Relaxed structures from a DFT study of interstitial O near the interface of amorphous Al2O3 on amorphous InGaZnO4

They can include metastable forms and reference structures, such as a clean host or a free molecule. Learned potentials proposed many of the starting structures, and made any amorphous part.

A periodic cell (Al52Ga20In20O159Zn20), relaxed in r2SCAN:
271
Lattice="11 0 0 0 11 0 0 0 25.6374" pbc="T T T"
O 7.589 9.475 0.222
O 0.292 9.916 0.239
Ga 8.284 3.715 0.33
In 2.567 3.929 0.503
Zn 6.933 0.246 0.632
O 5.693 7.193 0.635
Zn 3.558 0.512 0.664
Ga 5.705 5.307 1.048
In 9.43 9.076 1.046
O 8.992 5.3 1.053
In 3.579 7.498 1.09
O 1.397 7.711 1.123
O 5.887 3.204 1.166
In 10.963 6.13 1.156
O 3.853 5.363 1.325
O 3.121 2.177 1.632
O 3.347 9.794 1.592
O 0.407 0.973 1.75
O 9.032 2.647 1.671
Zn 10.936 2.892 1.666
Zn 1.47 9.625 1.843
O 0.93 4.456 2.171
O 5.832 0.245 2.307
Ga 5.764 2.071 2.546
O 9.655 7.516 2.515
O 8.847 10.563 2.486
O 6.417 5.575 2.818
Zn 8.448 5.768 2.906
Ga 10.409 0.298 3.125
O 4.309 7.678 3.106
Ga 2.861 2.014 3.431
O 0.422 9.709 3.498
In 4.263 9.858 3.493
Zn 8.815 2.81 3.601
O 1.073 6.703 3.691
O 7.087 1.999 3.86
O 4.602 2.709 3.861
Zn 4.968 4.721 3.878
Ga 1.337 4.859 3.972
Ga 10.741 7.952 3.96
In 7.431 10.831 4.084
O 2.922 0.358 4.175
O 9.307 4.54 4.23
O 1.63 2.988 4.325
Zn 2.879 7.121 4.312
In 6.049 7.315 4.327
O 10.108 1.45 4.52
O 3.209 5.183 4.545
O 6.018 9.397 4.471
O 7.946 6.957 5.036
O 2.975 8.848 5.143
Zn 1.593 10.187 5.058
O 6.179 4.352 5.446
Ga 5.832 2.528 5.451
O 8.736 10.085 5.569
Zn 0.214 2.862 5.687
O 10.679 8.104 5.75
O 0.878 4.881 5.894
In 8.281 5.035 5.948
O 6.533 0.775 6.024
O 5.037 6.833 6.136
O 7.611 1.806 6.319
In 2.853 4.058 6.364
O 4.272 2.363 6.549
In 9.708 0.563 6.619
Zn 0.315 6.518 6.729
In 8.728 8.25 6.675
O 0.811 10.748 6.731
In 3.903 8.318 6.963
Zn 2.856 0.922 7.06
O 9.888 2.64 7.13
O 1.627 2.504 7.168
Zn 5.659 5.409 7.37
O 9.434 6.263 7.372
O 4.223 10.403 7.354
O 1.789 7.665 7.592
O 7.423 4.447 7.773
O 7.032 8.775 7.851
Ga 0.818 9.271 7.86
In 6.441 10.792 7.913
O 4.014 4.508 8.05
O 8.494 0.353 8.406
In 8.077 2.555 8.481
Ga 4.416 2.706 8.536
O 10.131 8.883 8.484
O 6.061 1.856 8.692
In 0.291 3.054 8.776
Zn 8.539 5.524 9.008
O 3.339 1.168 9.105
O 4.208 8.319 9.08
O 5.926 6.086 9.274
O 1.948 9.75 9.326
Ga 3.869 10.205 9.262
O 10.953 1.137 9.536
O 9.453 3.848 9.626
Zn 2.235 7.588 9.572
In 6.31 8.105 9.698
Zn 1.652 0.527 10.05
O 1.699 3.915 10.012
O 5.653 10.401 9.96
Ga 9.977 7.922 10.077
O 8.314 7.064 10.226
Ga 4.672 5.266 10.314
In 9.373 0.181 10.412
O 4.539 3.393 10.392
O 0.476 6.937 10.39
Zn 6.016 1.432 10.616
O 7.955 1.713 10.66
O 3.184 6.387 10.754
Ga 2.869 3.003 11.194
O 9.75 9.352 11.286
In 1.209 5.343 11.605
O 2.179 1.384 11.665
In 9.185 3.042 11.662
O 3.401 9.34 11.791
O 5.414 5.903 12.003
Zn 7.498 6.33 11.969
Ga 4.216 7.486 11.963
O 5.912 8.438 11.977
O 5.165 1.227 12.291
O 10.993 3.657 12.278
Zn 5.056 10.313 12.284
O 8.116 4.617 12.444
O 10.075 1.013 12.538
O 2.82 4.213 12.555
Ga 0.892 1.25 12.949
Ga 9.807 8.913 13.087
O 8.306 7.755 13.236
Ga 2.296 9.121 13.283
Zn 4.356 4.873 13.42
O 0.553 8.272 13.403
O 3.249 7.355 13.495
O 0.57 5.615 13.636
Ga 5.934 2.022 13.713
O 7.792 2.189 13.775
Ga 6.693 8.444 13.787
O 1.5 10.747 13.85
O 5.874 3.83 14.026
Al 0.065 3.993 14.079
Al 7.74 4.069 14.075
O 6.269 10.201 14.054
O 0.855 2.409 14.335
Al 0.649 6.989 14.64
O 9.508 9.963 14.559
In 9.318 1.083 14.746
O 9.425 3.812 14.846
O 7.455 5.588 15.051
O 3.097 9.244 15.084
O 5.726 7.612 15.224
O 4.12 5.698 15.329
Al 3.637 7.517 15.311
O 5.33 1.448 15.4
O 10.206 7.258 15.6
Al 1.917 10.452 15.59
O 1.973 6.777 15.738
Al 6.197 10.925 15.666
O 3.062 3.386 15.794
Al 5.815 5.703 15.83
O 0.675 4.254 16.018
Al 8.648 6.502 16.038
Al 9.822 9.001 16.042
Al 1.391 2.503 16.064
Al 2.454 5.044 16.06
O 7.843 0.306 16.213
O 2.236 0.987 16.295
O 8.179 8.261 16.337
Al 4.589 2.765 16.408
O 0.462 9.684 16.356
O 10.51 1.871 16.487
Al 9.792 3.57 16.664
O 5.727 4.114 16.782
O 5.53 9.753 16.79
Al 6.511 8.224 16.932
O 8.058 2.82 17.233
O 8.927 5.157 17.19
O 3.955 7.669 17.282
O 6.644 6.399 17.372
Al 7.269 4.339 17.62
O 2.732 10.173 17.719
Al 7.895 1.157 17.763
O 2.514 5.206 17.836
Al 4.187 9.315 17.843
O 4.28 1.947 17.927
O 1.532 2.586 18.041
Al 2.627 1.053 18.137
Al 0.988 9.594 18.067
Al 2.726 6.875 18.317
O 10.316 3.525 18.486
O 1.37 7.954 18.544
O 6.477 0.543 18.635
Al 10.875 1.795 18.625
Al 1.155 4.306 18.642
O 10.186 9.106 18.552
O 6.75 8.511 18.71
O 0.859 0.216 18.822
O 9.31 0.826 18.76
O 0.123 5.755 18.885
Al 7.206 6.798 19.148
Al 9.459 5.057 19.206
O 7.47 4.751 19.33
O 8.944 6.844 19.327
Al 10.697 7.449 19.266
Al 5.111 1.525 19.464
O 4.553 9.35 19.63
Al 9.477 10.311 19.651
Al 6.38 9.98 19.784
O 3.326 0.903 19.89
O 3.454 6.743 19.933
O 1.878 4.246 20.342
O 5.949 6.397 20.346
O 0.443 1.929 20.436
O 5.99 2.81 20.446
O 7.99 10.183 20.507
Al 0.972 0.212 20.708
Al 4.841 7.771 20.736
Al 6.157 4.631 20.781
O 2.063 9.764 20.843
O 5.564 0.362 20.872
O 9.776 4.715 20.935
Al 3.751 10.482 20.936
O 0.11 7.486 20.997
Al 2.951 5.48 21.052
O 10.443 10.38 21.082
Al 1.295 3.002 21.476
O 6.199 8.783 21.458
O 4.38 4.58 21.629
Al 6.6 1.666 21.809
Al 0.058 5.789 21.806
Al 1.666 8.18 21.767
O 3.612 8.241 22.006
Al 7.593 9.618 22.132
O 8.271 2.342 22.239
O 1.826 6.282 22.152
O 7.197 4.858 22.293
Al 8.882 4.196 22.385
O 1.002 0.485 22.524
O 2.694 2.468 22.499
O 0.429 3.973 22.639
O 3.862 10.935 22.75
Al 4.144 3.382 22.915
Al 10.614 10.25 22.869
O 6.987 0.106 22.998
O 9.063 9.08 22.988
O 5.614 2.41 23.119
O 9.79 5.942 23.086
Al 2.47 0.865 23.302
O 0.776 8.868 23.272
O 5.033 6.435 23.594
Al 4.152 7.904 23.632
Al 6.588 5.758 23.702
Al 5.348 10.827 23.722
Al 9.284 7.465 23.759
Al 8.718 1.728 23.859
O 10.006 0.533 24.187
O 9.313 3.537 24.203
O 7.587 7.164 24.194
O 5.369 9.126 24.239
Al 0.097 3.939 24.337
O 4.061 3.478 24.686
O 2.84 8.046 24.768
O 2.147 0.55 24.964
Al 5.716 2.648 25.01
Al 1.057 8.396 25.006
O 6.691 4.602 25.087
O 5.196 0.811 25.208
O 7.512 1.945 25.167
O 1.013 5.151 25.204
O 10.28 7.665 25.22
Al 6.564 8.226 25.194
O 0.568 2.586 25.368
Al 0.446 0.752 25.516

A periodic cell (Al52Ga20In20O159Zn20, charge -1, net moment 1 μB), relaxed in r2SCAN:
271
Lattice="11 0 0 0 11 0 0 0 25.6374" pbc="T T T"
O 7.563 9.461 0.194
O 0.277 9.887 0.192
Ga 8.284 3.714 0.329
In 2.537 3.901 0.469
Zn 6.945 0.242 0.641
O 5.671 7.161 0.628
Zn 3.559 0.515 0.652
Ga 5.683 5.266 1.046
In 9.404 9.064 1.013
O 8.937 5.311 1.068
In 3.538 7.434 1.07
O 1.368 7.689 1.111
O 5.863 3.184 1.152
In 10.923 6.106 1.171
O 3.828 5.324 1.262
O 3.037 2.148 1.61
O 9.07 2.645 1.636
Zn 10.975 2.861 1.646
O 3.315 9.817 1.601
O 0.387 0.933 1.694
Zn 1.439 9.611 1.804
O 0.926 4.445 2.168
O 5.837 0.268 2.31
O 8.799 10.548 2.442
O 9.635 7.526 2.488
Ga 5.822 2.098 2.579
O 6.38 5.514 2.811
Zn 8.425 5.783 2.958
Ga 10.364 0.273 3.057
O 4.218 7.609 3.071
Ga 2.905 2.04 3.414
O 0.424 9.72 3.478
In 4.242 9.766 3.46
Zn 8.934 2.865 3.587
O 1.037 6.693 3.672
O 7.204 2.052 3.814
O 4.612 2.68 3.836
Zn 4.965 4.61 3.926
Ga 10.727 7.959 3.919
Ga 1.298 4.845 3.987
In 7.293 10.829 4.032
O 9.412 4.599 4.207
O 3.01 0.393 4.302
O 1.619 2.959 4.285
Zn 2.827 7.101 4.311
In 5.976 7.172 4.308
O 6.032 9.225 4.28
O 10.181 1.461 4.428
O 3.202 5.168 4.512
O 7.892 6.834 5.003
O 2.926 8.861 5.122
Zn 1.518 10.189 5.121
O 6.189 4.382 5.458
O 8.544 10.127 5.546
Ga 6.27 2.517 5.571
O 6.014 0.649 5.695
O 10.59 8.119 5.699
Zn 0.512 2.78 5.79
O 0.968 4.943 5.91
Zn 3.99 0.746 5.997
In 8.328 4.877 5.978
O 4.927 6.812 6.143
O 8.033 2.505 6.285
In 9.592 0.713 6.373
In 2.957 4.235 6.446
In 8.634 8.197 6.527
O 4.32 2.541 6.582
Zn 0.302 6.567 6.716
O 0.543 10.744 6.65
In 3.784 8.281 6.989
O 10.274 2.638 7.166
O 4.275 10.343 7.278
O 1.744 2.679 7.355
Zn 5.702 5.505 7.421
O 9.457 6.298 7.362
O 1.677 7.781 7.618
In 6.499 10.806 7.602
O 7.069 8.779 7.785
O 7.403 4.613 7.876
Ga 0.747 9.428 7.91
O 8.476 0.476 8.149
O 4.072 4.589 8.167
In 8.05 2.647 8.447
O 6.089 1.85 8.587
Ga 4.404 2.687 8.551
O 10.103 9.104 8.722
In 0.35 3.087 8.972
Zn 8.61 5.595 9.036
O 4.139 8.415 9.08
Ga 3.904 10.337 9.148
O 3.47 1.192 9.323
O 5.896 6.249 9.302
O 1.944 9.858 9.306
O 9.427 3.822 9.608
Zn 2.228 7.755 9.643
In 6.297 8.236 9.678
O 10.969 1.22 9.822
O 5.769 10.389 9.762
In 9.386 10.947 9.983
Zn 1.72 0.58 10.148
O 1.835 3.931 10.079
Ga 10.005 7.944 10.208
Ga 4.656 5.307 10.254
O 8.347 7.093 10.269
O 4.638 3.435 10.402
O 0.52 6.98 10.447
Zn 6.108 1.266 10.515
O 8.056 1.499 10.591
O 3.194 6.45 10.759
Ga 3.015 2.979 11.246
O 9.759 9.412 11.369
In 1.332 5.377 11.625
In 9.196 2.849 11.659
O 2.235 1.419 11.789
O 3.368 9.366 11.847
Zn 7.509 6.256 11.942
O 5.443 5.95 11.994
Ga 4.236 7.519 11.974
O 5.887 8.523 11.976
O 10.953 3.753 12.143
O 5.244 1.232 12.232
O 8.145 4.525 12.406
Zn 4.986 10.348 12.387
O 2.902 4.231 12.571
O 10.139 1.163 12.835
Ga 0.967 1.303 13.088
Ga 9.794 8.922 13.143
O 8.303 7.73 13.238
Ga 2.28 9.12 13.332
Zn 4.414 4.932 13.415
O 0.552 8.257 13.449
O 3.268 7.348 13.513
Ga 5.946 2.042 13.688
O 0.673 5.576 13.707
O 7.793 2.194 13.834
Ga 6.695 8.444 13.761
Al 0.005 3.989 13.892
O 1.508 10.756 13.932
O 5.892 3.847 14.025
Al 7.773 4.059 14.064
O 6.261 10.199 14.068
O 1.003 2.622 14.355
O 9.496 9.918 14.636
Al 0.673 6.971 14.684
In 9.311 1.049 14.805
O 9.493 3.876 14.846
O 7.476 5.573 15.05
O 3.124 9.241 15.107
O 5.745 7.614 15.221
Al 3.67 7.516 15.323
O 5.318 1.449 15.374
O 4.145 5.703 15.355
O 10.228 7.225 15.641
Al 1.953 10.443 15.656
Al 6.191 10.932 15.668
Al 5.84 5.68 15.833
O 2.002 6.785 15.783
O 3.077 3.406 15.859
Al 8.661 6.477 16.048
Al 1.404 2.538 16.111
Al 2.502 5.062 16.117
Al 9.841 8.964 16.11
O 7.831 0.288 16.236
O 2.247 1.007 16.309
O 10.54 1.876 16.448
Al 4.602 2.752 16.415
O 0.712 4.27 16.406
O 8.195 8.223 16.375
O 0.489 9.658 16.383
Al 9.851 3.581 16.675
O 5.749 4.09 16.782
O 5.541 9.757 16.797
Al 6.513 8.212 16.928
O 8.077 2.791 17.22
O 8.921 5.134 17.206
O 3.985 7.682 17.3
O 6.635 6.386 17.375
Al 7.286 4.299 17.622
O 2.739 10.172 17.708
Al 7.903 1.143 17.776
O 4.302 1.921 17.93
O 2.612 5.224 17.889
Al 4.206 9.325 17.851
O 1.54 2.535 18.112
Al 1 9.577 18.089
Al 2.64 1.05 18.153
Al 2.76 6.893 18.338
O 10.282 3.481 18.526
Al 1.128 4.323 18.477
O 10.174 9.074 18.524
O 1.383 7.945 18.572
O 6.49 0.527 18.652
Al 10.888 1.785 18.688
O 6.748 8.499 18.713
O 9.324 0.798 18.759
O 0.095 5.75 18.83
O 0.854 0.181 18.855
Al 7.199 6.78 19.14
Al 9.456 5.032 19.208
O 7.46 4.723 19.331
O 8.933 6.823 19.348
Al 10.69 7.421 19.257
Al 5.119 1.501 19.473
O 4.56 9.343 19.637
Al 9.482 10.28 19.645
Al 6.387 9.962 19.789
O 3.344 0.876 19.894
O 3.46 6.763 19.961
O 1.828 4.267 20.294
O 5.948 6.381 20.346
O 5.99 2.789 20.447
O 0.423 1.886 20.484
O 7.997 10.162 20.51
Al 0.964 0.175 20.731
Al 6.15 4.612 20.769
Al 4.849 7.756 20.752
O 2.065 9.74 20.84
O 5.575 0.341 20.883
O 9.775 4.694 20.935
Al 3.753 10.454 20.948
Al 2.934 5.456 21.016
O 0.115 7.449 20.983
O 10.44 10.328 21.082
Al 1.294 3.021 21.433
O 6.207 8.765 21.465
O 4.363 4.551 21.601
Al 6.599 1.648 21.809
Al 0.068 5.76 21.799
Al 1.67 8.149 21.756
O 3.619 8.258 22.012
O 1.84 6.268 22.149
Al 7.594 9.603 22.135
O 8.264 2.326 22.234
O 7.184 4.84 22.285
Al 8.868 4.186 22.377
O 0.998 0.419 22.545
O 2.679 2.443 22.462
O 0.452 3.977 22.629
O 3.866 10.93 22.752
Al 4.131 3.353 22.891
Al 10.607 10.205 22.872
O 6.989 0.087 23.007
O 9.056 9.053 22.993
O 5.609 2.394 23.11
O 9.783 5.918 23.075
Al 2.465 0.852 23.292
O 0.761 8.814 23.258
O 5.015 6.415 23.571
Al 4.138 7.886 23.632
Al 6.568 5.735 23.693
Al 5.347 10.807 23.727
Al 9.267 7.433 23.754
Al 8.71 1.715 23.855
O 9.993 0.515 24.175
O 9.308 3.525 24.189
O 7.567 7.139 24.186
O 5.349 9.104 24.242
Al 0.087 3.933 24.318
O 4.037 3.44 24.661
O 2.822 8.017 24.764
O 2.151 0.53 24.953
Al 5.708 2.634 25.001
Al 1.033 8.352 24.992
O 6.672 4.573 25.068
O 5.197 0.794 25.207
O 7.508 1.934 25.164
O 0.976 5.148 25.203
O 10.255 7.634 25.213
Al 6.543 8.199 25.194
O 0.583 2.572 25.327
Al 0.442 0.73 25.478

A periodic cell (Al52Ga20In20O159Zn20, charge -1, net moment 1 μB), relaxed in r2SCAN:
271
Lattice="11 0 0 0 11 0 0 0 25.6374" pbc="T T T"
O 7.567 9.487 0.196
O 0.288 9.915 0.222
Ga 8.29 3.741 0.326
In 2.552 3.932 0.495
O 5.669 7.184 0.625
Zn 6.97 0.267 0.705
Zn 3.567 0.537 0.701
Ga 5.685 5.29 1.034
In 9.404 9.099 1.032
O 8.948 5.34 1.058
In 3.55 7.492 1.096
O 1.372 7.718 1.143
O 5.85 3.221 1.156
In 10.932 6.138 1.183
O 3.833 5.356 1.313
O 3.068 2.197 1.645
O 9.077 2.677 1.637
O 3.329 9.815 1.616
O 0.385 0.963 1.727
Zn 10.983 2.894 1.665
Zn 1.449 9.649 1.851
O 0.919 4.485 2.179
O 5.807 0.325 2.326
O 8.757 10.632 2.402
O 9.613 7.562 2.51
Ga 5.768 2.148 2.592
O 6.374 5.543 2.798
Zn 8.419 5.821 2.929
Ga 10.324 0.314 3.068
O 4.189 7.641 3.1
Ga 2.851 2.045 3.455
O 0.357 9.737 3.492
In 4.237 9.858 3.525
Zn 8.87 2.899 3.567
O 0.965 6.696 3.74
O 7.144 2.137 3.829
Zn 4.859 4.696 3.846
O 4.573 2.725 3.891
Ga 1.244 4.847 4.016
Ga 10.676 7.993 3.97
In 7.299 10.902 4.07
O 2.896 0.379 4.183
O 9.374 4.617 4.211
O 6.059 9.261 4.231
O 1.536 2.972 4.294
Zn 2.777 7.123 4.308
In 5.951 7.217 4.268
O 10.078 1.46 4.478
O 3.119 5.188 4.566
O 7.871 6.875 4.96
Zn 1.556 10.249 5.045
O 2.891 8.864 5.121
O 5.991 4.5 5.449
O 8.68 10.062 5.431
Ga 5.951 2.538 5.545
O 6.156 0.664 5.71
Zn 0.294 2.857 5.776
O 10.579 8.114 5.771
In 8.166 4.937 5.899
O 0.88 4.88 5.978
O 4.943 6.924 6.126
O 7.708 2.795 6.321
In 9.735 0.52 6.424
In 2.901 4.155 6.45
In 8.576 8.207 6.513
O 4.332 2.507 6.653
Zn 0.216 6.516 6.723
O 0.726 10.721 6.715
In 3.767 8.346 6.958
Zn 2.98 1.024 7.051
O 1.742 2.52 7.205
O 10.08 2.467 7.217
Zn 5.6 5.506 7.313
O 9.328 6.267 7.335
O 4.096 10.43 7.325
O 1.683 7.696 7.62
In 6.359 10.854 7.582
O 7.011 8.828 7.751
O 7.295 4.508 7.865
Ga 0.775 9.319 7.907
O 8.428 0.39 8.088
O 4.024 4.617 8.179
In 8.139 2.551 8.421
Ga 4.503 2.756 8.599
O 6.126 1.843 8.665
O 10.104 9.059 8.684
In 0.36 2.969 8.843
Zn 8.57 5.521 9.014
O 4.166 8.358 9.057
O 3.402 1.189 9.21
O 5.951 6.191 9.228
Ga 3.888 10.258 9.237
O 1.939 9.781 9.347
O 9.443 3.803 9.59
Zn 2.232 7.659 9.598
In 6.314 8.203 9.634
O 10.979 1.141 9.78
O 5.733 10.368 9.785
In 9.381 10.884 9.923
O 1.778 3.88 10.012
Zn 1.702 0.492 10.206
Ga 4.663 5.312 10.205
O 8.331 7.061 10.231
Ga 9.991 7.899 10.182
O 4.622 3.439 10.412
O 0.499 6.925 10.402
Zn 6.172 1.22 10.547
O 8.111 1.445 10.575
O 3.199 6.428 10.743
Ga 2.968 2.982 11.198
O 9.764 9.373 11.332
In 9.224 2.826 11.636
In 1.288 5.335 11.58
O 2.25 1.404 11.778
O 3.39 9.377 11.824
O 5.451 5.936 11.942
Zn 7.516 6.239 11.932
Ga 4.248 7.51 11.95
O 5.905 8.503 11.964
O 10.977 3.706 12.149
O 5.268 1.215 12.229
O 8.168 4.509 12.384
Zn 5.019 10.33 12.395
O 2.881 4.231 12.527
O 10.16 1.147 12.837
Ga 0.985 1.3 13.095
Ga 9.807 8.912 13.114
O 8.316 7.717 13.214
Ga 2.304 9.123 13.323
Zn 4.406 4.915 13.379
O 0.571 8.261 13.423
O 3.293 7.357 13.493
Ga 5.954 2.041 13.685
O 0.649 5.577 13.664
O 7.8 2.186 13.823
Ga 6.711 8.429 13.754
Al 0.019 3.98 13.897
O 1.536 10.755 13.933
O 5.899 3.85 13.991
Al 7.788 4.052 14.045
O 6.278 10.185 14.066
O 1.031 2.62 14.354
O 9.502 9.912 14.602
Al 0.682 6.965 14.651
In 9.322 1.047 14.801
O 9.501 3.863 14.837
O 7.488 5.568 15.03
O 3.135 9.232 15.101
O 5.759 7.606 15.214
O 4.157 5.694 15.332
Al 3.682 7.508 15.313
O 5.332 1.444 15.371
O 10.236 7.221 15.608
O 2.011 6.772 15.747
Al 1.969 10.434 15.668
Al 6.206 10.926 15.665
Al 5.853 5.674 15.818
O 3.091 3.403 15.861
Al 8.673 6.47 16.037
Al 1.416 2.536 16.115
Al 2.511 5.059 16.113
Al 9.851 8.959 16.07
O 7.847 0.281 16.234
O 2.256 1.004 16.313
O 10.551 1.874 16.439
Al 4.612 2.745 16.419
O 0.721 4.27 16.386
O 8.211 8.22 16.364
O 0.486 9.658 16.384
Al 9.862 3.577 16.673
O 5.766 4.084 16.767
O 5.55 9.75 16.791
Al 6.529 8.209 16.925
O 8.089 2.786 17.22
O 8.933 5.131 17.195
O 3.99 7.675 17.292
O 6.65 6.382 17.363
Al 7.299 4.296 17.618
O 2.744 10.162 17.697
Al 7.918 1.138 17.778
O 4.313 1.916 17.933
O 2.617 5.228 17.884
Al 4.215 9.318 17.851
O 1.551 2.541 18.11
Al 0.998 9.576 18.097
Al 2.646 1.046 18.159
Al 2.773 6.893 18.347
O 10.294 3.483 18.525
Al 1.141 4.326 18.491
O 1.393 7.942 18.567
O 10.195 9.08 18.562
O 6.502 0.524 18.651
Al 10.902 1.789 18.701
O 6.762 8.497 18.708
O 9.34 0.8 18.764
O 0.106 5.75 18.838
O 0.875 0.189 18.859
Al 7.209 6.777 19.138
Al 9.466 5.032 19.216
O 7.471 4.723 19.327
O 8.943 6.821 19.345
Al 10.701 7.423 19.268
Al 5.131 1.497 19.478
O 4.568 9.341 19.636
Al 9.493 10.287 19.665
Al 6.397 9.958 19.794
O 3.354 0.872 19.897
O 3.471 6.764 19.968
O 1.842 4.271 20.302
O 5.957 6.381 20.341
O 0.441 1.896 20.491
O 5.999 2.789 20.453
O 8.005 10.168 20.519
Al 0.981 0.184 20.745
Al 6.157 4.613 20.774
Al 4.859 7.757 20.761
O 2.072 9.745 20.849
O 5.583 0.339 20.884
O 9.784 4.701 20.946
Al 2.943 5.463 21.028
O 0.124 7.456 20.994
Al 3.765 10.454 20.962
O 10.45 10.352 21.1
Al 1.305 3.03 21.448
O 6.22 8.765 21.463
O 4.373 4.558 21.606
Al 6.602 1.65 21.823
Al 0.076 5.771 21.817
Al 1.675 8.161 21.774
O 3.629 8.272 22.018
Al 7.598 9.613 22.147
O 8.268 2.335 22.248
O 1.851 6.279 22.158
O 7.192 4.853 22.287
Al 8.874 4.193 22.388
O 2.689 2.457 22.478
O 1.016 0.433 22.559
O 0.463 3.991 22.642
O 3.875 10.943 22.765
Al 4.14 3.37 22.905
Al 10.616 10.227 22.889
O 6.988 0.097 23.014
O 9.064 9.072 23.003
O 5.612 2.403 23.121
O 9.791 5.938 23.087
Al 2.478 0.867 23.316
O 0.768 8.831 23.276
O 5.022 6.428 23.562
Al 4.141 7.897 23.644
Al 6.578 5.756 23.692
Al 9.277 7.453 23.769
Al 5.352 10.825 23.753
Al 8.716 1.73 23.872
O 10.003 0.534 24.189
O 9.319 3.542 24.194
O 7.573 7.162 24.188
O 5.353 9.117 24.246
Al 0.1 3.951 24.333
O 4.047 3.473 24.673
O 2.825 8.027 24.776
O 2.163 0.557 24.979
Al 5.709 2.641 25.015
Al 1.041 8.381 25.019
O 6.685 4.6 25.07
O 5.2 0.813 25.227
O 7.512 1.957 25.178
O 0.988 5.168 25.216
O 10.262 7.663 25.23
Al 6.552 8.223 25.2
O 0.586 2.591 25.347
Al 0.452 0.753 25.505
